Computed values

Within DFT-r2SCAN, the CuZnGaO6S (130) surface [Cc] (remark: may be polar) is found to have a surface energy per unit area of 0.50 J/m².

WHf16Mg15N32 [Pmm2] was studied in DFT-r2SCAN, where its bulk modulus equals 212 GPa.

N8H31LiI8O32 [P1] was studied in HSE06+D3, where its ΔHf equals -0.40 eV per atom.

Within DFT-r2SCAN, V2LaSr5O7N3 [P21] is found to have a modulus of rigidity (G) of 41 GPa and a Young's modulus E of 100 GPa.